Formula	System	Theory	Remark	Result
amorphous-phase Ga2O3	Ga atom (bonded to 5 O; 3.85 Å from the defect) at an O vacancy (charge +2; the missing O was bonded to 3 Ga; nearest metals Ga at 2.4 Å, Ga at 2.5 Å, Ga at 2.7 Å, Ga at 3.1 Å and Ga at 3.7 Å)	LAK on r2SCAN geometries	such values missed their lab check; a learned potential made the glass; includes a lasting rearrangement of the glass	⁷¹Ga quadrupolar coupling constant C_Q 10.6 MHz
second transition state in the aqueous cleavage of the Si-As bond of SiH2(OH)-AsH2 (a cluster model of arsenic-doped silicon) by water (helped by NH3)	3 further explicit waters, etchant at 1 mol/L, associative path; at this point: Si-As breaks	ωB97M-V/SMD//B3LYP-D4	-	Si-As Wiberg bond order (bond to the leaving group) 0.39; net atomic charge of the silicon centre from intrinsic atomic orbitals 1.23 e; IAO charge on the leaving As -0.57 e